DFT results

Pb2SSe [R-3m], (11-20) surface, 6.4 Å film by PBEsol -> E_surf 0.6 J/m^2
(010) Ta₂AsP surface [Imm2], 5.1 Å film by PBEsol (remark: doubtful: it includes the strain energy of another functional's geometry) -> E_surf 2.8 J/m^2
chalcopyrite CuInSe2 [I-42d], (110) surface, 4.2 Å film by PBE -> E_surf 0.3 J/m^2
alpha-quartz GeO2 [P3121], (0001) surface, 9.6 Å film by rigid-ion Morse (force field) -> E_surf 1.2 J/m^2